PBEsol ΔSCF on r2SCAN+rVV10 geometries gives a surface Cu atom (bonded to 9 Cu, and to Cl of the adsorbate; 0.1 Å above the adsorbate-free surface's top heavy atom; one of 3 alike) beside the adsorbed product of the step HfCl4 → HfCl3* + Cl* on adsorbate-free Cu(111) (coverage 1.14 per nm²) (remark: its lab check passed, but had no case like this; the product may have lower forms) a Cu 2p3/2 BE (vs. E$_{F}$, one-point calibration to experiment) of 932.56 eV and a ΔBE(Cu 2p3/2) vs. the substrate peak of -0.25 eV.